Calculations on a (1 1 1)-oriented surface of Fe2MoAl intermetallic (Fm-3m, cubic) with DFT (r2SCAN) yield a surface energy per unit area of 2.6 J m-2.
Calculations on a (0 1 1)-oriented surface of LuCuO3 (lutetium copper oxide) (Pna21, orthorhombic) (differently terminated) with r2SCAN+U (remark: may be polar) yield a surface energy per unit area of 1.1 J m-2.
With DFT (r2SCAN), we obtain for the (201) surface of LuFe4P2 (P42/mnm) a surface energy per unit area of 1.8 J m-2.
Calculations on a (2 1 1)-oriented surface of CdTiN2 (cadmium titanium nitride) (I41/amd, tetragonal) with DFT (r2SCAN) (remark: perhaps lowered by a distortion) yield a surface energy per unit area of 0.5 J m-2.
Calculations on a (1 1 4)-oriented surface of CoNi6Ga intermetallic (P4/mmm, tetragonal) with DFT (r2SCAN) yield a surface energy per unit area of 2.0 J m-2.
With DFT (r2SCAN), we obtain for a (1 1 2)-oriented surface of Mn4Rh2AlGe (manganese rhodium aluminum germanide) (I4mm, tetragonal) a surface energy per unit area of 1.7 J m-2.
Calculations on a (30-31)-oriented surface of kagome iron monostannide (P6/mmm, hexagonal) with DFT (r2SCAN) yield a surface energy per unit area of 1.1 J m-2.
With DFT (r2SCAN), we obtain for the (0001) surface of Al6TeO12 (R-3) a surface energy per unit area of 1.5 J m-2.
With DFT-PBEsol, we obtain for a (1 0 3)-oriented surface of Fe4Be3Si (iron beryllium silicide) (I4/mcm, tetragonal) a surface energy per unit area of 2.8 J m-2.
With DFT (r2SCAN), we obtain for the (001) surface of Mg3Nb15Sn2 (P-4m2) a surface energy per unit area of 1.8 J m-2.
With DFT (r2SCAN), we obtain for a (12-32)-oriented surface of Cu6 F6 O6 W1 (R-3, rhombohedral) a surface energy per unit area of 0.4 J m-2.
Calculations on a (02-21)-oriented surface of Cs6Ti7Te14 (cesium titanium telluride) (R-3, rhombohedral) with DFT (r2SCAN) yield a surface energy per unit area of 0.2 J m-2.
Calculations on the (210) surface of double perovskite Cs2BiCuCl6 (Fm-3m) with DFT (r2SCAN) (remark: perhaps lowered by a distortion) yield a surface energy per unit area of 0.2 J m-2.
With r2SCAN+rVV10, we obtain for the (3-1-21) surface of S (R-3) a surface energy per unit area of 0.2 J m-2.
Calculations on the (101) surface of Mg2SbI (I-42d) with r2SCAN+rVV10 yield a surface energy per unit area of 0.4 J m-2.
Calculations on the (103) surface of CdZnTe2 (I-42d) with r2SCAN+rVV10 yield a surface energy per unit area of 0.5 J m-2.
Calculations on a (1 0 1)-oriented surface of sodium beryllate (I-42d, tetragonal) with DFT (r2SCAN) yield a surface energy per unit area of 0.3 J m-2.
Calculations on the (102) surface of MnPt2 (P4/mmm) with DFT (r2SCAN) yield a surface energy per unit area of 1.9 J m-2.
With r2SCAN+rVV10, we obtain for the (001) surface of NO2 (P-1) a surface energy per unit area of 0.3 J m-2.
With DFT (r2SCAN), we obtain for a (1 1 1)-oriented surface of C1 Cr3 Fe1 Ni1 Si1 (F-43m, cubic) a surface energy per unit area of 2.3 J m-2.
Calculations on a (2 0 -1)-oriented surface of Li3 Mn2 N6 Y1 Zr2 (Cm, monoclinic) with DFT (r2SCAN) yield a surface energy per unit area of 0.9 J m-2.
With DFT (r2SCAN), we obtain for a (3 1 0)-oriented surface of silicon dioxide (I-42d, tetragonal) (differently terminated) (remark: perhaps lowered by a distortion) a surface energy per unit area of 1.4 J m-2. In the lab, SiO2 (phase not stated) shows a mean surface energy of 0.307 J/m² (silica).
Calculations on a (1 2 1)-oriented surface of ZnThO3 (zinc thorium oxide) (Pnma, orthorhombic) with DFT (r2SCAN) yield a surface energy per unit area of 1.1 J m-2.
With DFT (r2SCAN), we obtain for a (2 1 1)-oriented surface of L12 Co3Pt a surface energy per unit area of 2.3 J m-2.
With DFT (r2SCAN), we obtain for a (3 1 0)-oriented surface of Mn2CoAl intermetallic (P42/mnm, tetragonal) a surface energy per unit area of 2.2 J m-2.
Calculations on the (100) surface of FeO(O2) (Imma) with DFT (r2SCAN) yield a surface energy per unit area of 0.2 J m-2.
Calculations on a (1 0 0)-oriented surface of O8 Po1 W2 (Fd-3m, cubic) with DFT (r2SCAN) yield a surface energy per unit area of 0.2 J m-2.
With DFT (r2SCAN), we obtain for a (3 0 1)-oriented surface of H1 Li2 O4 Ta1 (I-4, tetragonal) a surface energy per unit area of 0.7 J m-2.
With DFT (r2SCAN), we obtain for a (02-21)-oriented surface of Ni12Be5AlSi6 (nickel beryllium aluminum silicide) (P3, trigonal) (spin-paired calculation) a surface energy per unit area of 2.2 J m-2.
Calculations on a (1 1 2)-oriented surface of beryllium molybdate (I-4, tetragonal) with DFT (r2SCAN) yield a surface energy per unit area of 0.3 J m-2.
With DFT-PBEsol, we obtain for the (014) surface of UTi (Pmma) a surface energy per unit area of 2.2 J m-2.
With DFT (r2SCAN), we obtain for the (211) surface of AgAlTe2 (I-42d) a surface energy per unit area of 0.4 J m-2.